First-principles data

Task: estimate the r2SCAN with semicore states result for a Ga atom (bonded to 4 O at 1.83 to 1.92 Å) in amorphous In-Ga oxide (In:Ga = 2:1) (defect-free, quenched sample 1) (remark: such values missed their lab check; a learned potential made the glass).
Answer: ⁷¹Ga QCC (C_Q) 16.9 MHz

Task: estimate the LAK on r2SCAN geometries result for a Ga atom (bonded to 4 O at 1.80 to 1.94 Å) in amorphous InGaZnO4 of low density (5.24 g/cm³) (defect-free, quenched sample 2) (remark: such values missed their lab check; a learned potential made the glass; the sign means little, as η is near 1).
Answer: ⁷¹Ga QCC (C_Q) 20.6 MHz

Task: estimate the r²SCAN result for a Ga atom (bonded to 5 O at 1.90 to 1.97 Å) in amorphous phase of In-Ga-Zn-O with 10:1:1 cation stoichiometry (melt-quench model no. 3, without defects) (remark: such values missed their lab check; a learned potential made the glass).
Answer: ⁷¹Ga QCC (C_Q) 14.8 MHz and quadrupolar asymmetry 0.64

Q: What does HSE06 on r2SCAN geometries give for a Ga atom (bonded to 4 O at 1.82 to 1.87 Å) (the lower in coupling of 2 such) in amorphous phase of In-Ga-Zn-O with 3:1:2 cation stoichiometry (melt-quench model no. 5, without defects) (remark: such values missed their lab check; a learned potential made the glass)?
A: The ⁷¹Ga QCC (C_Q) is -9.9 MHz.

Q: What does r²SCAN give for a Ga atom (bonded to 4 O at 1.77 to 1.90 Å) in a-GaZnO (Ga:Zn = 1:1) (melt-quench model no. 2, without defects) (remark: such values missed their lab check; a learned potential made the glass)?
A: The ⁷¹Ga QCC (C_Q) is -16.7 MHz and the quadrupolar asymmetry is 0.32.

Task: estimate the LAK on r2SCAN geometries result for a Ga atom (bonded to 4 O; 2.83 Å from the defect) at an O vacancy (charge +2; the missing O was bonded to 1 Ga and 3 Zn; nearest metals Zn at 2.0 Å, Zn at 2.5 Å, Zn at 2.7 Å, Ga at 2.8 Å and Ga at 3.1 Å) in amorphous phase of In-Ga-Zn-O with 1:3:6 cation stoichiometry (remark: such values missed their lab check; a learned potential made the glass; includes a lasting rearrangement of the glass).
Answer: ⁷¹Ga QCC (C_Q) 22.1 MHz

Q: What does r2SCAN with semicore states give for a Ga atom (bonded to 5 O at 1.84 to 2.27 Å) in amorphous phase of In-Ga-Zn-O with 1:4:1 cation stoichiometry (melt-quench model no. 1, without defects) (remark: such values missed their lab check; a learned potential made the glass)?
A: The ⁷¹Ga QCC (C_Q) is -16.3 MHz.

Task: estimate the LAK on r2SCAN geometries result for a Ga atom (bonded to 4 O; 3.43 Å from the defect) at an O vacancy holding one H (charge +1; as H on metal; the missing O was bonded to 1 In, 1 Ga and 2 Zn; nearest metals Ga at 1.7 Å, Zn at 2.1 Å, Zn at 2.3 Å, In at 2.8 Å and Ga at 3.5 Å) in amorphous phase of In-Ga-Zn-O with 1:3:2 cation stoichiometry (remark: such values missed their lab check; a learned potential made the glass).
Answer: ⁷¹Ga QCC (C_Q) 18.1 MHz

Q: What does HSE06 on r2SCAN geometries give for a Ga atom (bonded to 4 O; 3.78 Å from the defect) at an O vacancy (charge 0; the missing O was bonded to 3 Ga; nearest metals Ga at 1.6 Å, Ga at 1.6 Å, Ga at 3.0 Å, Ga at 3.1 Å and Ga at 3.8 Å) in amorphous Ga2O3 (a-Ga2O3) (remark: such values missed their lab check; a learned potential made the glass)?
A: The ⁷¹Ga QCC (C_Q) is -14.9 MHz.

Task: estimate the LAK on r2SCAN geometries result for a Ga atom (bonded to 4 O; 2.78 Å from the defect) at interstitial H (charge -1; as a hydroxyl; nearest metals Ga at 2.6 Å, Ga at 2.6 Å, Ga at 2.7 Å, Ga at 2.8 Å and Ga at 2.8 Å) in amorphous In-Ga oxide (In:Ga = 1:5) (remark: such values missed their lab check; a learned potential made the glass; metals trap two of the electrons, and in HSE06 such forms are almost never as stable as charge +1; includes a lasting rearrangement of the glass).
Answer: ⁷¹Ga QCC (C_Q) 24.2 MHz

Q: What does LAK on r2SCAN geometries give for a Ga atom (bonded to 5 O; 3.27 Å from the defect) at an O vacancy holding one H (charge -1; as H on metal; the missing O was bonded to 3 Ga; nearest metals Ga at 1.6 Å, Ga at 1.8 Å, Ga at 2.1 Å, Ga at 3.4 Å and Ga at 3.4 Å) in amorphous Ga-Zn oxide (Ga:Zn = 5:1) (remark: such values missed their lab check; a learned potential made the glass; metals trap two of the electrons, and in HSE06 such forms are almost never as stable as charge +1; the sign means little, as η is near 1)?
A: The ⁷¹Ga QCC (C_Q) is -12.2 MHz.

Task: estimate the r²SCAN result for a Ga atom (bonded to 4 O at 1.81 to 1.92 Å) (the higher in coupling of 2 such) in a-GaZnO (Ga:Zn = 1:2) (melt-quench model no. 1, without defects) (remark: such values missed their lab check; a learned potential made the glass).
Answer: ⁷¹Ga QCC (C_Q) -18.6 MHz and quadrupolar asymmetry 0.76

Q: What does LAK on r2SCAN geometries give for a Ga atom (bonded to 4 O; 3.72 Å from the defect) at an O vacancy (charge +2; the missing O was bonded to 3 In and 1 Zn; nearest metals In at 2.4 Å, In at 2.4 Å, In at 2.5 Å, Zn at 2.5 Å and Zn at 3.2 Å) in amorphous phase of In-Ga-Zn-O with 4:1:1 cation stoichiometry (remark: such values missed their lab check; a learned potential made the glass)?
A: The ⁷¹Ga QCC (C_Q) is -19.5 MHz.

Q: What does HSE06 on r2SCAN geometries give for a Ga atom (bonded to 4 O; 3.86 Å from the defect) at an O vacancy holding one H (charge -1; as H on metal; the missing O was bonded to 2 In and 1 Ga; nearest metals In at 1.9 Å, Ga at 2.1 Å, In at 2.3 Å, Zn at 2.7 Å and Zn at 3.2 Å) in amorphous phase of In-Ga-Zn-O with 2:1:1 cation stoichiometry (remark: such values missed their lab check; a learned potential made the glass; it may ionize in a larger cell; metals trap two of the electrons, and in HSE06 such forms are almost never as stable as charge +1)?
A: The ⁷¹Ga QCC (C_Q) is 19.6 MHz.

Task: estimate the LAK on r2SCAN geometries result for a Ga atom (bonded to 5 O; 3.71 Å from the defect) at an O vacancy (charge +2; the missing O was bonded to 3 In; nearest metals In at 2.2 Å, In at 2.2 Å, In at 2.7 Å, In at 3.4 Å and In at 3.6 Å) in amorphous phase of In-Ga-Zn-O with 3:1:1 cation stoichiometry (remark: such values missed their lab check; a learned potential made the glass; includes a lasting rearrangement of the glass).
Answer: ⁷¹Ga QCC (C_Q) -17.8 MHz

Task: estimate the HSE06 on r2SCAN geometries result for a Ga atom (bonded to 4 O at 1.85 to 1.88 Å) in amorphous phase of In-Ga-Zn-O with 5:1:6 cation stoichiometry (melt-quench model no. 3, without defects) (remark: such values missed their lab check; a learned potential made the glass).
Answer: ⁷¹Ga QCC (C_Q) -11.4 MHz